## orthorhombic Sc3RuB7 in Cmcm
r²SCAN results
mass per unit volume: 4.63 g cm⁻³
ΔE vs. competing phases: 23 meV/atom
energy of cohesion: 6.44 eV atom⁻¹
N(EF): 0.28 per eV per atom

## ZnAlAsSe in Pmm2
r²SCAN results
mean atomic volume: 22.8 Å³ per atom

## BaAgScTe3 in Cmcm
r²SCAN results
ΔHf: -1.34 eV atom⁻¹

## triclinic lithium aluminum molybdate in P-1
HSE06, of the electrons alone, at long wavelengths results
birefringence: 0.033
refractive index: 1.795

## triclinic potassium orthostannate in P-1
Boltzmann equation in the hybrid HSE06 results
ratio of coherences' conductivity κC to total lattice thermal conductivity at room temperature (Boltzmann equation, HSE06): 29.00 %
highest-to-lowest directional ratio of lattice thermal conductivity κl at room temperature obtained by solving the BTE with HSE06: 1.18
smallest eigenvalue of the HSE06 κl tensor at room temperature: 1.20 W/m-K
HSE06-BTE average phonon linewidth normalized by frequency at room temperature: 5.50 %
mean phonon thermal conductivity at room temperature from Boltzmann transport with the HSE06 hybrid functional: 1.32 W/m-K

## orthorhombic BaZn2As2
HSE results
largest principal value of the lattice thermal conductivity tensor at room temperature (HSE06, phonon BTE): 2.79 W/m-K
ratio of polycrystalline to single-crystal lattice thermal conductivity for 50 nm grains at room temperature in HSE06: 64.5 %

## monoclinic Zn2Si2SbAs3 in C2
r²SCAN results
bulk elastic modulus: 71 GPa

## monoclinic Ho3NTe3 in P21/c
Meep, on r2SCAN with the gap of HSE06 results
ER of the wire-grid polarizer (WGP) at 193 nm: 24.3 dB
wire grid polarizer transmission (193 nm): 29 %

## rhombohedral MgHfBr6 in R3
r2SCAN+U results
bulk elastic modulus: 10 GPa

## orthorhombic KCuHfS3 in Cmcm, (130) surface
r²SCAN results
γ_surf: 0.43 J/m^2

## orthorhombic SrCa2Ga4 in Immm, spin-orbit: if heavy
r²SCAN results
r2SCAN resistivity of a square wire of width 8 nm at room temperature, including any spin-orbit correction: 45.3 uOhm cm

## rhombohedral copper indium phosphorus selenide in R-3
HSE06, on the structure from r2SCAN+rVV10, of the electrons alone, at long wavelengths results
HSE06 birefringence: 0.648
HSE06 refractive index: 2.742

## rhombohedral Ca3RuO6 in R-3
r²SCAN results
TD-DFT optical penetration depth δp at λ = 30.4 nm: 13.4 nm
TD-DFT optical penetration depth δp at λ = 58.4 nm: 10.7 nm
reflectivity at 30.4 nm (TDDFT): 2.82 %
reflectivity at 58.4 nm (TDDFT): 4.37 %

## hexagonal AcPt3 in P63/mmc
r²SCAN results
shear modulus μ: 53 GPa
E-modulus: 144 GPa

## orthorhombic dicesium disulfide in Immm, (010) surface
r²SCAN results
γ_surf: 0.15 J/m^2

## tetragonal KAu3In4 in P4/mmm, (102) surface
r2SCAN+rVV10 results
work function φ: 3.78 eV

## Ca3NiGe3 in C2/m, (20-1) surface, no spin
r²SCAN results
γ_surf: 0.57 J/m^2

## orthorhombic TlCuZrSe3 in Cmcm
r²SCAN results
mass per unit volume: 6.84 g cm⁻³
ΔE vs. competing phases: -19 meV/atom
energy of cohesion: 4.24 eV atom⁻¹

## Heusler Cu2ZrAl in Fm-3m
r²SCAN results
mean atomic volume: 14.9 Å³ per atom

## cubic La3BiO6 in I213, (111) surface
r²SCAN results
γ_surf: 0.66 J/m^2

## wolframite-type magnesium wolframate
r2SCAN+rVV10 results
theoretical energy band gap: 3.80 eV
measured: band gap = 4.06 eV (wolframite, direct, optical absorption)

## monoclinic Hf3CuSi3 in C2/m, gap: HSE06, wavelength: 365, period: 100, width: 30, height: 150
an index that was given by hand results
remark: with an index that was given by hand
ER of the wire-grid polarizer (WGP) at 365 nm: 31.8 dB
wire grid polarizer transmission (365 nm): 67 %
film refractive index at 365 nm: 2.48
film k at 365 nm: 3.02

## orthorhombic Ba5In4Te4S7 in Imm2
r²SCAN results
mass per unit volume: 4.83 g cm⁻³
ΔE vs. competing phases: -5 meV/atom
energy of cohesion: 4.04 eV atom⁻¹

## tetragonal LiAuO2 in I4122
r²SCAN results
theoretical direct gap Eg^dir: 1.95 eV

## tetragonal Fe3Pt4Cu in P4/mmm
r²SCAN results
shear modulus μ: 82 GPa
E-modulus: 218 GPa

## cubic Ca6GeO8 in Fm-3m
r²SCAN results
lattice thermal conductivity κa at room temperature from r2SCAN BTE calculations: 8.71 W/m-K
b-axis κl at room temperature obtained by solving the BTE with the r²SCAN functional: 8.71 W/m-K
κL along c at room temperature (r2SCAN-BTE): 8.71 W/m-K
phonon mean free path at which the normalized cumulative κL reaches 0.5 (BTE with r2SCAN, T = 300 K): 50.2 nm
average LTC at room temperature excluding isotope scattering, from r2SCAN Boltzmann transport calculations: 8.83 W/m-K
four-phonon (4ph) share of scattering among the phonons responsible for heat transport at room temperature from the Peierls–Boltzmann equation in r2SCAN: 3.4 %

## Al2VO5 in Cmcm, (110) surface
r²SCAN results
γ_surf: 1.16 J/m^2

## monoclinic Be2Ge2AsP3 in C2
HSE results
lattice contribution to the a-axis thermal conductivity at room temperature (HSE06 + BTE): 58.69 W/m-K
BTE-calculated LTC along the b axis at room temperature using HSE06: 53.24 W/m-K
κL,c (300 K, BTE, HSE06): 54.93 W/m-K
κ-weighted median phonon MFP (HSE06, BTE, 300 K): 506.0 nm
average lattice thermal conductivity without isotope scattering at room temperature from the Boltzmann transport equation using HSE06: 62.81 W/m-K
four-phonon scattering rate normalized to the total rate for heat-carrying phonons at room temperature (BTE at the HSE06 level): 4.8 %

## B1 columbium carbide
isotropic Eliashberg theory in PBEsol results
Tc (isotropic Migdal–Eliashberg): 11.3 K
measured: superconducting temperature = 11.6 K (NaCl type)

## hexagonal Th3Ru2Al4 in P-62m
r²SCAN results
shear modulus μ: 44 GPa
E-modulus: 116 GPa

## Pb3CdSe4 in R-3m
r2SCAN+rVV10 results
theoretical energy band gap: 0.73 eV

## hexagonal GaTi3N2 in P63/mmc
phonons alone in r2SCAN, at 300 K results
electron mean free path λ at room temperature (r2SCAN, with any SOC correction): 2.8 nm
resistivity due to electron-phonon scattering at room temperature: 76.57 uOhm cm